Calculated properties

Crystal & Symmetry & Functional & Electron density of states mass [m_e] & Effective density of conduction states at 300 K [per cm³] & Distance to the next conduction band [eV] & Hole mass [m_e] & Hole density of states mass [m_e] & Effective density of valence states at 300 K [per cm³] \\
\hline
AuIrS$_2$ & P6$_3$/mmc & r²SCAN & 1.5 & 4.4e+19 & 1.04 & 0.70 & 3.0 & 1.3e+20 \\